First-principles data

2H-molybdenum(IV) telluride, chlorine dopant on a tellurium site by HSE06 => shortest Cl–Mo bond length, q = 0 2.43 Å, Cl displacement from the ideal lattice site, charge state 0 0.26 Å